Computed values

| crystal | symmetry | system | functional | atomic volume [Å^3/atom] |
|---|---|---|---|---|
| Ba3Sb2Si2 | Immm | - | r²SCAN | 34.6 |
| SrPd5Ge2 | Immm | +2.4% biaxial strain in the (001) plane | PET-OMat-S (machine-learned potential) | 18.8 |